{"compound": "trigonal YScCTe", "space_group": "#164", "method": "DFT (r2SCAN)", "DOS within ~0.2 eV of EF [states/eV per atom]": 0.151}
{"compound": "tetragonal ScZr₄NbSi₄", "space_group": "#83", "method": "HISS+SOC", "calculated band gap [eV]": 0.00}